Simulation summary

DD-PBE0 on HSE06 geometries predicts that a pair made of a Lu atom occupying a Hf lattice site and a Ti atom occupying a Hf lattice site in monoclinic hafnium dioxide in P21/c (charge 0, spin 1/2, about C1 symmetry, nucleus: O with 3 Hf at 2.04 to 2.18 Å, 2.74 Å from the atom with the most spin) has an isotropic hyperfine parameter a for ¹⁷O of -8.11 MHz, a ¹⁷O dipolar hyperfine coupling T (A∥ = a_iso + 2T) of -7.93 MHz, a C_Q(¹⁷O) of -1.39 MHz and an atomic spin population (Voronoi partitioning) of 0.045 electrons.
r2SCAN on HSE06 geometries predicts that a pair made of an As atom occupying a Ge lattice site and an O vacancy in rutile germanium oxide in P42/mnm (charge 0, spin 1/2, about Cs symmetry, nucleus: O with 2 Ge at 1.84 to 1.85 Å and 1 As at 2.00 Å, 3.49 Å from the atom with the most spin, mean of 2 alike) (remark: this charge is never the stable one; in a test radical the isotropic part was over 25% off the all-electron value) has an isotropic hyperfine parameter a for ¹⁷O of -19.3 MHz and a ¹⁷O dipolar hyperfine coupling T (A∥ = a_iso + 2T) of -3.08 MHz.
DFT-HSE06 predicts that a pair made of a C atom occupying an O lattice site and a Mg atom occupying a Hf lattice site in hafnium zirconate (HfZrO4) in Pc (polar orthorhombic phase, Hf and Zr in alternate (001) planes, charge +1, spin 1/2, on the O site with 2 Hf and 1 Zr at a mean 2.11 Å, about C1 symmetry, nucleus: O with 1 Mg at 2.03 Å, 2 Zr at 2.15 to 2.17 Å and 1 Hf at 2.22 Å, 3.22 Å from the atom with the most spin) (remark: this charge is never the stable one) has an isotropic hyperfine parameter a for ¹⁷O of -8.32 MHz, a ¹⁷O dipolar hyperfine coupling T (A∥ = a_iso + 2T) of -2.08 MHz, a C_Q(¹⁷O) of 1.36 MHz, an EFG asymmetry (V_xx − V_yy)/V_zz of 0.32, an atomic spin population (Voronoi partitioning) of 0.019 electrons and an integrated s spin density inside the atomic PAW sphere of 0.001 electrons.
DD-PBE0 on HSE06 geometries gives a pair made of a Li atom occupying a Mg lattice site and a N atom occupying an O lattice site in magnesia (MgO) in Fm-3m (charge 0, spin 1, about C2v symmetry, nucleus: O with 6 Mg at 2.09 to 2.13 Å, 2.96 Å from the atom with the most spin, mean of 4 alike) an isotropic hyperfine parameter a for ¹⁷O of -2.55 MHz, a ¹⁷O dipolar hyperfine coupling T (A∥ = a_iso + 2T) of -2.59 MHz and an atomic spin population (Voronoi partitioning) of 0.025 electrons.
DFT-HSE06 predicts that a Pd atom occupying a Zr lattice site in monoclinic zirconium oxide (charge -1, spin 1/2, about C1 symmetry, nucleus: O with 3 Zr at 2.09 to 2.20 Å and 1 Pd at 2.25 Å, 2.25 Å from the atom with the most spin) has an isotropic hyperfine parameter a for ¹⁷O of -73.1 MHz, a ¹⁷O dipolar hyperfine coupling T (A∥ = a_iso + 2T) of -16.2 MHz, a C_Q(¹⁷O) of -2.17 MHz, an EFG asymmetry (V_xx − V_yy)/V_zz of 0.19, an atomic spin population (Voronoi partitioning) of 0.103 electrons and an integrated s spin density inside the atomic PAW sphere of 0.009 electrons.
DFT-HSE06 predicts that Ag on Zn's site next to a vacancy of Zn in wurtzite ZnO in P63mc (charge -2, spin 1/2, about Cs symmetry, nucleus: O with 2 Zn at 1.89 Å and 1 Ag at 1.97 Å, 1.97 Å from the atom with the most spin) has an isotropic hyperfine parameter a for ¹⁷O of -28.8 MHz, a ¹⁷O dipolar hyperfine coupling T (A∥ = a_iso + 2T) of -43.7 MHz, an atomic spin population (Voronoi partitioning) of 0.269 electrons, an integrated s spin density inside the atomic PAW sphere of 0.005 electrons and a PAW-sphere p spin population of the atom of 0.226 electrons.
DD-PBE0 on HSE06 geometries predicts that an Ir interstitial defect in alpha-aluminium oxide in R-3c (charge 0, spin 1/2, about C1 symmetry, nucleus: O with 4 Al at 1.90 to 2.00 Å and 1 Ir at 2.48 Å, 2.48 Å from the atom with the most spin) (remark: this charge is never the stable one) has an isotropic hyperfine parameter a for ¹⁷O of -50.8 MHz, a ¹⁷O dipolar hyperfine coupling T (A∥ = a_iso + 2T) of -8.29 MHz and an atomic spin population (Voronoi partitioning) of 0.057 electrons.
DD-PBE0 on HSE06 geometries gives a Zn atom occupying a La lattice site in hexagonal lanthanum(III) oxide (charge +2, spin 3/2, about C3v symmetry, nucleus: O with 1 Zn at 2.00 Å and 3 La at 2.43 to 2.61 Å, 3.13 Å from the atom with the most spin, mean of 3 alike) (remark: a lower, rearranged state exists; the ground state is unsure) an isotropic hyperfine parameter a for ¹⁷O of -2.19 MHz, a ¹⁷O dipolar hyperfine coupling T (A∥ = a_iso + 2T) of -2.12 MHz, a C_Q(¹⁷O) of -2.74 MHz and an atomic spin population (Voronoi partitioning) of 0.061 electrons.
r2SCAN on HSE06 geometries predicts that Co on Hf's site in HfSiO4 in I41/amd (charge +1, spin 3, about C1 symmetry, nucleus: O with 1 Si at 1.67 Å and 1 Hf at 2.15 Å, 2.86 Å from the atom with the most spin) (remark: a lower, rearranged state exists; the ground state is unsure; in a test radical the isotropic part was over 25% off the all-electron value) has an isotropic hyperfine parameter a for ¹⁷O of -13.1 MHz and a ¹⁷O dipolar hyperfine coupling T (A∥ = a_iso + 2T) of -16.1 MHz.
PBEsol on HSE06 geometries predicts that Fe on Ga's site next to Zn on Ga's site in beta-Ga2O3 in C2/m (charge +2, spin 3, on the Ga site with 4 O at a mean 1.84 Å and the Ga site with 6 O at a mean 2.00 Å, about C1 symmetry, nucleus: O with 3 Ga at 1.86 to 2.02 Å, 6.53 Å from the atom with the most spin) (remark: the ground state is unsure; not a gapped ground state in this method) has an isotropic hyperfine parameter a for ¹⁷O of -5.67 MHz, a ¹⁷O dipolar hyperfine coupling T (A∥ = a_iso + 2T) of -6.74 MHz, a C_Q(¹⁷O) of 1.07 MHz and an atomic spin population (Voronoi partitioning) of 0.254 electrons.
r2SCAN on HSE06 geometries gives a pair made of a Hf atom occupying a Si lattice site and a Cu interstitial defect in α-quartz silicon dioxide in P3221 (charge +2, spin 1/2, about C1 symmetry, nucleus: O with 2 Si at 1.65 to 1.66 Å and 1 Cu at 2.24 Å, 2.24 Å from the atom with the most spin) (remark: in a test radical the isotropic part was over 25% off the all-electron value) an isotropic hyperfine parameter a for ¹⁷O of -21.8 MHz and a ¹⁷O dipolar hyperfine coupling T (A∥ = a_iso + 2T) of -7.58 MHz.
r2SCAN on HSE06 geometries gives a pair made of an Y atom occupying a Ti lattice site and a H interstitial defect in anatase titania in I41/amd (charge +1, spin 1/2, about Cs symmetry, nucleus: O with 3 Ti at 1.92 to 2.00 Å, 2.67 Å from the atom with the most spin, mean of 2 alike) (remark: a lower, rearranged state exists; in a test radical the isotropic part was over 25% off the all-electron value) an isotropic hyperfine parameter a for ¹⁷O of -12.0 MHz and a ¹⁷O dipolar hyperfine coupling T (A∥ = a_iso + 2T) of -7.89 MHz.